DFT results

* TiPtCuAl (space group F-43m), (110) surface, 6.5 Å film: r2SCAN meta-GGA E<sub>surf</sub> 1.81 J/m^2
* MgP2H10O10 (space group P-1), N substituting for P, 1 in 4: HSE06+D3 unit-cell parameter a 5.093 angstrom, b lattice parameter 6.491 angstrom, c 6.855 angstrom, average distance from the impurity site to the 3 nearest atoms 1.372 angstrom, change in cell volume per atom -3.187 %
* Rb<sub>3</sub>TaS<sub>2</sub>Se<sub>2</sub> (space group Fmm2): AM05 electron effective mass 1.05 mₑ
* HoIn<sub>3</sub> (space group Pm-3m), (111)-oriented surface, 5.3 Å thick film: BEEF-vdW WF 3.71 eV
* ordered InP<sub>0.5</sub>As<sub>0.25</sub>Sb<sub>0.25</sub> (space group P3m1): HSE06 hybrid DFT (remark: doubtful: the run may have ended in a false, metastable or unconverged electronic or spin state) computed band-gap energy 0.23 eV
* Ga<sub>4</sub>NPAs<sub>2</sub> (space group Amm2), neutral vacancy on the Ga sublattice (next to 2 N), relative to the pure elements, supercell of 32 atoms: DFT (PBEsol) defect formation energy 1.85 eV
* NbNi<sub>2</sub> (space group I4/mmm), (001)-oriented surface, 3.9 Å thick film: DFT (PBEsol) electronic DOS in a window of about ±0.2 eV centered on the Fermi energy 1.542 states/eV per atom
* In8MgSe7 (space group P3m1), far pair: DFT-LDA (remark: doubtful: it includes the strain energy of another functional's geometry) binding energy E<sub>b</sub> of the defect pair (negative for attraction) -0.907 eV
* CaVB4 (space group P6/mmm), (11-20) surface, 4.5 Å film: BEEF-vdW electronic DOS in a window of about ±0.2 eV centered on the Fermi energy 0.462 states/eV per atom
* CaInVF6 (space group P312): r²SCANh (remark: doubtful) computed largest gap near E<sub>F</sub> 2.454 eV
* Cs<sub>2</sub>Ga<sub>2</sub>As<sub>2</sub>O (space group C2/m): DFT (PBEsol) computed band-gap energy 0.94 eV
* Sb<sub>2</sub>SeTe<sub>2</sub> (space group P-1), sheet, 2L: rev-vdW-DF2 ionization potential (IP) 5.10 eV
* ordered In<sub>0.5</sub>Al<sub>0.5</sub>As<sub>0.5</sub>Sb<sub>0.5</sub> (space group Pmn2<sub>1</sub>), (110)-oriented surface, 7.5 Å thick film: SCAN electron affinity 3.81 eV
* WIr<sub>2</sub>Al<sub>8</sub> (space group Immm), (001)-oriented surface, 11.0 Å thick film: HSE06 hybrid DFT electronic DOS in a window of about ±0.2 eV centered on the Fermi energy 0.257 states/eV per atom
* Ga2AsBi (space group I-42d), (110) surface, 6.4 Å film: HSE12s+SOC ionization potential (IP) 4.67 eV
* ordered Mg<sub>0.75</sub>Hg<sub>0.25</sub>Te<sub>0.5</sub>Se<sub>0.5</sub> (space group Cmm2): HSE06 hybrid DFT B<sub>0</sub> 43 GPa